Calculated properties

According to r²SCAN, an O atom (bonded to 3 Ga; 2.85 Å from the defect) at an O vacancy (charge +2; the missing O was bonded to 2 In, 1 Ga and 1 Zn; nearest metals Zn at 2.5 Å, In at 2.5 Å, Ga at 2.7 Å, In at 2.8 Å and Zn at 3.1 Å) in amorphous InGaZnO4 (remark: such values missed their lab check; a learned potential made the glass) has a quadrupole coupling C_Q of ¹⁷O of 5.16 MHz and a field-gradient asymmetry η of 0.49.